HSE predicts that the Pt_Si defect in 4H-silicon carbide [P63mc] (4H polytype, charge -2, spin 1, on the hexagonal site of Si, about C3v symmetry, nucleus: Si with 4 C at 1.82 to 1.91 Å, 3.1 Å from the atom with the most spin, mean of 3 alike) (remark: the ground state is unsure; the isotropic part lacks core polarization) has a smallest-magnitude principal value of the ²⁹Si hyperfine tensor of 3.79 MHz, a ²⁹Si hyperfine parameter A2 (principal values ordered by magnitude) of 4.70 MHz and a ²⁹Si HF tensor principal value Aii (largest in magnitude) of 5.23 MHz.

RPBE//r²SCAN+rVV10 gives the etch step (*C)2(*CH)CH + NF2(g) → (*C)2(*CH)C• + NHF2(g) (NF2• taking H) on diamond(100)-(2×1) with each dimer atom capped by one H (1.01 nm² cell) (remark: not checked against measurements) an adsorption energy E_ads before reaction (negative = exothermic) of 0.07 eV and an E(separated products) − E(separated reactants) of 1.26 eV.

ωB97M-V/SMD//B3LYP-D4 predicts that Si-Si scission by F⁻(aq) (Si model cluster: Si(SiH3)(OH)2-SiH3) (1 further explicit water, etchant at 1 mol/L, associative path) (remark: this method missed its lab check; with so few waters the separated reactants lie too high, so the etchant seems too reactive) has an electronic energy change on forming the reactant complex from the isolated reactants of -62.4 kJ mol⁻¹, an electronic energy of the first transition state (Si-F bond formation) relative to the separated reactants of -50.4 kJ mol⁻¹, an electronic energy of adduct IM1 with respect to the separated reactants of -61.2 kJ mol⁻¹, an electronic energy of TS2 (Si–Si bond cleavage) relative to separated reactants of -43.5 kJ mol⁻¹, an electronic energy ΔE of intermediate 2 (after bond scission, with a new group bound to the centre) referenced to the free reactants of -56.0 kJ mol⁻¹ and a third-step (H transfer) transition-state electronic energy relative to the reactants at infinite separation of -41.1 kJ mol⁻¹.

optB88-vdW//rev-vdW-DF2 gives H2 on O-precovered Mo(321) (10.8 O/nm²) (1.11 nm² cell) (remark: the same calculation in rev-vdW-DF2 missed its lab check on clean surfaces) an energy of adsorption (negative = exothermic) of -0.54 eV.

G0W0@ωB97X-D3(BJ)//ωB97X-D3(BJ) gives gaseous Ni(dmap)2 (name: bis(1-dimethylamino-2-propoxo)nickel) (remark: not checked against measurements) an electron binding energy of occupied level 19, numbered downward from the highest with degenerate levels taken together of 14.9 eV, an electron binding energy of occupied level 20, numbered downward from the highest with degenerate levels taken together of 15.3 eV, an electron binding energy of occupied level 21, numbered downward from the highest with degenerate levels taken together of 15.8 eV, an electron binding energy of occupied level 22, numbered downward from the highest with degenerate levels taken together of 16.5 eV, an electron binding energy of occupied level 23, numbered downward from the highest with degenerate levels taken together of 16.7 eV and an electron binding energy of occupied level 24, numbered downward from the highest with degenerate levels taken together of 18.5 eV.

HSE predicts that the (La_Hf + H_i) complex in ordered Hf0.5Zr0.5O2 [Pc] (polar orthorhombic phase, Hf and Zr in alternate (001) planes, charge -1, spin 1/2, about C1 symmetry, nucleus: Zr with 7 O at 2.07 to 2.30 Å, with the most spin) (remark: not checked against measurements; this charge is never the stable one) has a quadrupolar coupling constant of ⁹¹Zr of 38.1 MHz and an EFG asymmetry (Vxx − Vyy)/Vzz of 0.52.

transition-state theory with Eckart tunneling on PW6B95-D3(BJ)//ωB97X-D3(BJ) predicts that the gas-phase abstraction Ru(cod)(CO)3 + NH2 → Ru(cyclo[CH2CH2CHCHCH2CHCHCH])(CO)3 + NH3 (cod: 1,5-cyclooctadiene) (remark: not checked against measurements) has a log10 of the high-pressure-limit rate constant (cm³ molecule⁻¹ s⁻¹) at 100 °C of -13.7, a log10 of the high-pressure-limit rate constant (cm³ molecule⁻¹ s⁻¹) at 200 °C of -13.6, a log10 of the high-pressure-limit rate constant (cm³ molecule⁻¹ s⁻¹) at 300 °C of -13.5 and a log10 of the high-pressure-limit rate constant (cm³ molecule⁻¹ s⁻¹) at 400 °C of -13.4.

G0W0@ωB97X-D3(BJ)//ωB97X-D3(BJ) predicts that gaseous VOBr3 (name: tribromooxovanadium) (remark: not checked against measurements) has an electron binding energy of occupied level 7, numbered downward from the highest with degenerate levels taken together of 14.4 eV, an electron binding energy of occupied level 8, numbered downward from the highest with degenerate levels taken together of 14.5 eV, an electron binding energy of occupied level 9, numbered downward from the highest with degenerate levels taken together of 24.5 eV and an electron binding energy of occupied level 10, numbered downward from the highest with degenerate levels taken together of 29.1 eV.